Computed values

Q: What does PBEsol ΔSCF on r2SCAN+rVV10 geometries give for an O atom (bonded to H and C; donating an H bond to O) of intact adsorbed acetic acid on Ru(0001) slab with an ordered (2×2) overlayer of O adatoms in threefold hcp positions (¼ monolayer) (coverage 0.99 per nm²)?
A: The oxygen 1s electron binding energy below the Fermi level after calibration against a single experimental peak is 533.20 eV.

Task: estimate the r²SCAN result for H interstitial in amorphous In-Ga-Zn-O (In:Ga:Zn = 4:2:3) (charge +1, as a hydroxyl whose O is bonded to Zn at 1.89 Å, Zn at 1.93 Å, with the next O 1.86 Å from H) (remark: a learned potential made the glass; this method's wavenumbers just missed their lab check).
Answer: O-H stretching mode frequency (harmonic) 3470 1/cm, bond length d(O-H) 0.977 angstrom and QTAIM charge of H 0.61 e

Task: estimate the HSE06 on r2SCAN geometries result for an O atom (bonded to 1 In and 2 Ga; 3.05 Å from the defect) at an O vacancy holding one H (charge -1; as H on metal; the missing O was bonded to 3 In and 1 Ga; nearest metals Ga at 2.0 Å, Ga at 2.2 Å, In at 2.3 Å, In at 2.3 Å and In at 2.9 Å) in amorphous form of InGaZnO4 (remark: such values missed their lab check; a learned potential made the glass; metals trap two of the electrons, and in HSE06 such forms are almost never as stable as charge +1; includes a lasting rearrangement of the glass).
Answer: ¹⁷O C_Q 3.69 MHz

Q: What does HSE06 on r2SCAN geometries give for an O atom (bonded to 1 In, 1 Ga and 2 Zn; 3.17 Å from the defect) at an O vacancy holding one H (charge +1; as H on metal; the missing O was bonded to 1 In, 1 Ga and 2 Zn; nearest metals Zn at 1.9 Å, In at 2.0 Å, Ga at 2.9 Å, Zn at 3.5 Å and Zn at 3.6 Å) in amorphous indium gallium zinc oxide with an atomic ratio of In:Ga:Zn = 5:1:6 (remark: such values missed their lab check; a learned potential made the glass; includes a lasting rearrangement of the glass)?
A: The ¹⁷O C_Q is 2.83 MHz.

Q: What does r2SCAN+rVV10 give for the reaction Si-H* + Mo(PhEt)2 → Si-Mo(PhEt)(PhEt·H)* (Mo(PhEt)2 = bis(ethylbenzene)molybdenum) on dimerized Si(100)-(2×1) surface saturated with one H atom per dimer atom (1.18 nm² cell) (remark: not checked against measurements; a structure isn't fully relaxed)?
A: The energy change of reaction from isolated reactants to adsorbed products is 0.12 eV.

Q: What does HSE06 on r2SCAN geometries give for an O atom (bonded to 3 Ga; 3.05 Å from the defect) at an O vacancy holding two H (charge +2; as one H on metal and a hydroxyl; the missing O was bonded to 4 Ga; nearest metals Ga at 1.8 Å, Ga at 2.1 Å, Ga at 2.2 Å, Ga at 2.4 Å and Ga at 3.3 Å) in amorphous form of Ga2O3 (remark: such values missed their lab check; a learned potential made the glass)?
A: The ¹⁷O C_Q is 5.41 MHz.

Task: estimate the a collision-limit estimate on ωB97M(2)//PBE0-D3(BJ) result for the gas-phase reaction GeCl2(PH3) → GeCl2 + PH3 (remark: not checked against measurements; at the collision or kT/h limit).
Answer: upper limit of log10 k∞ (k∞ in s⁻¹) at 300 °C 13.1 and upper limit of log10 k∞ (k∞ in s⁻¹) at 400 °C 13.1

Task: estimate the HSE06 on r2SCAN geometries result for an H atom (neighbours Ga at 1.68 Å (which has 4 O), Ga at 1.68 Å (4 O); nearest O at 2.39 and 2.55 Å) at an O vacancy holding one H (charge 0; as H on metal; the missing O was bonded to 3 Ga; nearest metals Ga at 1.5 Å, Ga at 2.0 Å, Ga at 2.7 Å, Zn at 2.8 Å and Zn at 3.4 Å) in a-GaZnO (Ga:Zn = 2:1) (remark: not checked against measurements; a learned potential made the glass; this form is never the stable one in HSE06).
Answer: Fermi contact term of the ¹H hyperfine interaction 5.8 MHz, principal hyperfine parameter Aii of ¹H (smallest in magnitude) 4.3 MHz, second-strongest principal hyperfine coupling to the hydrogen-1 nucleus 4.9 MHz and largest-magnitude principal value of the ¹H hyperfine tensor 8.3 MHz